Calculated properties

Q: What does GGA-PBEsol give for the (110) surface of TiPdSi (titanium palladium silicide) in Pnma (t_film = 6.4 Å)?
A: The surface energy is 2.4 J/m^2.

Task: estimate the r²SCAN result for the (10-10) surface of MgYNi2Si2 (magnesium yttrium nickel silicide) in P-3m1 (t_film = 17.4 Å).
Answer: near-Fermi-level density of states (DOS, window half-width ≈ 0.2 eV) 0.529 states/eV per atom